First-principles data

compound; symmetry; case; method; spread of the absorption onset energy E_onset between polarisations (with SOC) [eV]; optical absorption coefficient at 589 nm including spin-orbit coupling [per μm]; solar cell efficiency limit η_max at 500 nm absorber thickness including spin-orbit interaction [%]; independent-particle electronic dielectric constant ε_∞ with SOC
KCuTe; P6₃/mmc; gap: HSE06, wavelength: 589, thickness: 500; r²SCAN with spin-orbit coupling, by independent particles and with the shift to HSE06's gap; 1.78; 4.44; 27.3; 6.15